DFT results

## BaZnAl2 [R-3m]
r²SCAN results
σ_abs/V for a small spherical nanoparticle in water at λ = 400–700 nm: 12 μm²/μm³
σ_abs/V for a small spherical nanoparticle in water at λ = 700–1350 nm: 7.8 μm²/μm³

## Ho3Ag4Sn4 [Immm]
r²SCAN results
σ_abs/V for a small spherical nanoparticle in water at λ = 400–700 nm: 11 μm²/μm³
σ_abs/V for a small spherical nanoparticle in water at λ = 700–1350 nm: 5.0 μm²/μm³